A Ga_{Cd} center in trigonal RuCd2C6N6 (space group P-31m) (1 out of 6) was studied in MS-PBEl, where its net spin moment of the cell equals 1 μB and its largest spin moment on one atom equals 0.373 μB.

Within DFT (PBEsol), Ge substituting for N (site 4 of 6) in SrMoN3 (space group P1) (1 in 18) is found to have a net spin moment of the cell of 1 μB and a largest spin moment on one atom of 0.233 μB.

Within r2SCAN+rVV10, Sn substituting for Sb in FrNa2SbS4 (space group I-42m) (1 in 4) is found to have a net spin moment of the cell of 1 μB and a largest spin moment on one atom of 0.168 μB.

A Sc_{Nb} center in tetragonal TiTaNb2Co8 (space group P-4m2) (1 out of 4) was studied in DFT (PBEsol) (remark: doubtful), where its net spin moment of the cell equals 4.559 μB.

Within MGGAC, a P_{O} center (4-fold site) in tetragonal Sr3Sc2O5Te (space group P4/mmm) (10% P doping) is found to have a net spin moment of the cell of 1.006 μB and a largest spin moment on one atom of 0.331 μB.

A neutral Rb_{i} center in tetragonal Rb2MgMnF6 (space group P4/mmm) (supercell size: 30 atoms) was studied in DFT (PBEsol) (remark: not the ground state), where its net spin moment of the cell equals 14.09 μB and its largest spin moment on one atom equals 4.223 μB.

Within vdW-DF2, a Re_{Si} center in davemaoite (CaSiO3) (space group Pm-3m) (1 out of 8) is found to have a net spin moment of the cell of 3.003 μB and a largest spin moment on one atom of 2.187 μB.

Within DFT (PBEsol), a Pb_{Bi} center in rhombohedral CsBiSe2 (space group R-3m) (1 out of 7) is found to have a net spin moment of the cell of 0.996 μB and a largest spin moment on one atom of 0.122 μB.

Within mTASK, a La_{Sr} center in orthorhombic Ba2SrCl6 (space group Immm) (1 out of 4) is found to have a net spin moment of the cell of 1 μB and a largest spin moment on one atom of 0.521 μB.

Within MS0, Ti substituting for La in LaAlB2O6 (space group R-3) (1 in 4) is found to have a net spin moment of the cell of 1 μB and a largest spin moment on one atom of 0.941 μB.

A neutral V_{Zn} center (next to 3 S and 1 Te) in trigonal Cd4Zn4S5Te3 (space group P3m1) (supercell size: 48 atoms) was studied in r2SCAN+D3(BJ) (remark: doubtful: the moment doesn't fit the electron count, so bands are partly filled on this k-mesh), where its net spin moment of the cell equals 1.109 μB and its largest spin moment on one atom equals 0.162 μB.

A Ge_{Sb} center (8-fold site) in monoclinic Cs6AlSb3 (space group P21/m) (1 out of 12) was studied in DFT (PBEsol), where its net spin moment of the cell equals 1 μB and its largest spin moment on one atom equals 0.243 μB.

A neutral Se vacancy (site 2 of 2) in HfSn3S6Se2 (space group Pm) (24-atom cell) was studied in rVV10 (remark: doubtful), where its net spin moment of the cell equals 0.188 μB and its largest spin moment on one atom equals 0.031 μB.

Within DFT (r2SCAN), As substituting for S (site 4 of 4) in Y2MnS4 (space group Cmc21) (1 in 16) (remark: not the ground state) is found to have a net spin moment of the cell of 19 μB and a largest spin moment on one atom of 4.472 μB.

A neutral V_{N} center in hexagonal Ca2NCl (space group P63/mmc) (supercell size: 32 atoms) was studied in DFT (r2SCAN) (remark: doubtful), where its net spin moment of the cell equals 0.333 μB and its largest spin moment on one atom equals 0.013 μB.

Within DFT (LDA), Zn substituting for B in AlBNP (space group P3m1) (1 in 9) (remark: doubtful) is found to have a net spin moment of the cell of 0.000 μB and a largest spin moment on one atom of 0.000 μB.

Within AM05, As substituting for O (site 1 of 2) in Sr2AlNbO6 (space group I4/m) (1 in 24) is found to have a net spin moment of the cell of 1.002 μB and a largest spin moment on one atom of 0.321 μB.

A Pb_{Li} center (site 1 of 2) in wurtz-kesterite Li2ZnSnSe4 (1 out of 8) was studied in vdW-DF, where its net spin moment of the cell equals 0.933 μB and its largest spin moment on one atom equals 0.169 μB.

An Ag_{Zn} center (site 3 of 4) in rhombohedral BeZn4S3Te2 (space group R3m) (25% Ag doping) was studied in DFT (LDA) (remark: doubtful), where its net spin moment of the cell equals 0.102 μB and its largest spin moment on one atom equals 0.047 μB.

A neutral Ba_{i} center in cubic Ba2ScRuO6 (space group Fm-3m) (supercell size: 30 atoms) was studied in DFT (r2SCAN) (remark: not the ground state), where its net spin moment of the cell equals 7 μB and its largest spin moment on one atom equals 1.642 μB.

Within DFT (r2SCAN), Sb substituting for Pb in Pb2GeBr6 (space group P-31m) (1 in 6) (remark: doubtful: the cell's symmetry or starting geometry may have kept it from a lower structure) is found to have a net spin moment of the cell of 1 μB and a largest spin moment on one atom of 0.438 μB.

Within r2SCAN+D3(BJ), a neutral V_{La} center (site 1 of 2) in trigonal La2Y3LuO9 (space group P3m1) (supercell size: 45 atoms) is found to have a net spin moment of the cell of 3 μB and a largest spin moment on one atom of 0.414 μB.

A Sn_{Bi} center in tetragonal FeBi2 (space group I4/mcm) (1 out of 16) was studied in rMS-RPBEl (remark: doubtful), where its net spin moment of the cell equals 20.15 μB.

Mg substituting for Al (site 1 of 4) in Al7P6As (space group Imm2) (1 in 14) was studied in DD-RSH-CAM (remark: doubtful), where its net spin moment of the cell equals 0.000 μB and its largest spin moment on one atom equals 0.000 μB.

A Ti_{V} center in orthorhombic VAl4O7 (space group Cmcm) (1 out of 4) was studied in DFT (r2SCAN), where its net spin moment of the cell equals 11 μB and its largest spin moment on one atom equals 2.411 μB.

A neutral V_{Ta} center in monoclinic CaTa2O6 (space group C2/m) (supercell size: 36 atoms) was studied in DFT (r2SCAN), where its net spin moment of the cell equals 1 μB and its largest spin moment on one atom equals 0.488 μB.

Within DFT (r2SCAN), a neutral V_{P} center (site 3 of 8) in trigonal In3GaAl4P8 (space group P3m1) (supercell size: 48 atoms) (remark: doubtful) is found to have a net spin moment of the cell of 1 μB.

Within SOGGA, a neutral Ga-on-P antisite (site 4 of 4) in GaAl6P4As3 (space group R3m) (42-atom cell) (remark: doubtful: the moment doesn't fit the electron count, so bands are partly filled on this k-mesh) is found to have a net spin moment of the cell of 1.75 μB and a largest spin moment on one atom of 0.290 μB.

A C_{N} center (site 6 of 8) in monoclinic ZnN6 (space group C2) (8.33% C doping) was studied in DFT (r2SCAN), where its net spin moment of the cell equals 1 μB and its largest spin moment on one atom equals 0.351 μB.

Within DFT (PBEsol), a Ge_{As} center in triclinic Cs2Al2As2O9 (space group P-1) (1 out of 4) is found to have a net spin moment of the cell of 1 μB and a largest spin moment on one atom of 0.515 μB.

A Cr_{Ge} center in rhombohedral CaB2GeO6 (space group R-3) (1 out of 4) was studied in r2SCAN+rVV10, where its net spin moment of the cell equals 2 μB and its largest spin moment on one atom equals 1.807 μB.

Within r2SCAN+D3(BJ), a neutral V_{O} center (site 4 of 7) in triclinic BaCuP2O7 (space group P-1) (supercell size: 44 atoms) is found to have a net spin moment of the cell of 4 μB and a largest spin moment on one atom of 0.739 μB.